Simulation summary

1. c-silicon, Au–Ge defect pair (Au<sub>Si</sub>–Ge<sub>Si</sub>), charge 0, spin 3/2, about C3v symmetry, nucleus: Si with 4 Si at 2.35 to 2.36 Å, 5.91 Å from the atom with the most spin, mean of 3 alike: HSE06 (remark: the ground state is unsure; the isotropic part lacks core polarization) ²⁹Si isotropic hyperfine coupling constant -7.40 MHz, ²⁹Si anisotropic hyperfine parameter b (with A∥ = a + 2b) -1.54 MHz
2. 4H-silicon carbide, As–F defect pair (As<sub>Si</sub>–F<sub>C</sub>), 4H polytype, charge +1, spin 1/2, on the hexagonal site of Si and the quasi-cubic site of C, about C1 symmetry, nucleus: Si with 4 C at 1.88 to 1.90 Å, 2.96 Å from the atom with the most spin: PBEsol on HSE06 geometries (remark: the isotropic part lacks core polarization) ²⁹Si isotropic hyperfine coupling constant -22.9 MHz, ²⁹Si anisotropic hyperfine parameter b (with A∥ = a + 2b) -1.61 MHz
3. beta-Si3N4 in P63/m, P on Si's site next to Ti on Si's site, charge -2, spin 1/2, about C1 symmetry, nucleus: Si with 4 N at 1.69 to 1.76 Å, 3.02 Å from the atom with the most spin: r2SCAN on HSE06 geometries (remark: the isotropic part lacks core polarization) ²⁹Si isotropic hyperfine coupling constant -19.2 MHz, ²⁹Si anisotropic hyperfine parameter b (with A∥ = a + 2b) -1.11 MHz